PbCoRuO₆ (P312, #149), neutral Pb interstitial (Pbᵢ), 27-atom cell by PBEsol => density of states N(E) averaged over approximately EF ± 0.4 eV 0.507 states/eV per atom, spin polarisation near the Fermi level 0.09 %, total magnetization of the cell 2.507 μB, largest on-site spin moment 0.423 μB
AlZn₄Au₃Sr₂ (C222, #21), Ag at the Au position (AgAu) (5-fold site), 1 in 9 by PBEsol => density of states N(E) averaged over approximately EF ± 0.4 eV 0.441 states/eV per atom
AlIn₂Te₄ (I-42m, #121), Zn at the In position (ZnIn), 1 in 8 by LDA => density of states N(E) averaged over approximately EF ± 0.4 eV 0.345 states/eV per atom
NiMnBaP₂ (I-4m2, #119), Cd at the Mn position (CdMn), 1 in 5 by HSE06 => density of states N(E) averaged over approximately EF ± 0.4 eV 0.301 states/eV per atom